Calculations on the θ-CuAl2 (-5 -3 4)/(-3 2 1) asymmetric 31° grain boundary doped with interstitial carbon (MLIP stability rank 31/95 (rank 1 most stable), solute coverage 0.91 atoms/nm²) with PBEsol + Landauer transport (remark: the same calculation in r2SCAN missed its lab check on pure metals' clean boundaries) yield an increase in resistance-area product over the clean boundary of 0.124 fΩ m², a RA of 1.06 fΩ m², a mean electron reflectivity seen from the (-5 -3 4) grain of 51.6 %, a mean electron reflectivity seen from the (-3 2 1) grain of 50.1 % and a Landauer conductance per unit cross-sectional area of 0.4814 ×10¹⁵ S/m².

With ωB97X-D3(BJ), we obtain for the gas-phase reaction CH3C(O)OH + Si(O)(OSiH3)3 → CH2C(O)OH + Si(OH)(OSiH3)3 (second reactant: a molecular model of a non-bridging oxygen, which is an Si-O radical; surface modeled: silica) a reaction entropy change ΔS at 298 K and a pressure of 1 bar of -13.0 J/(mol K) and a zero-point energy correction to the reaction enthalpy of -4.2 kJ/mol.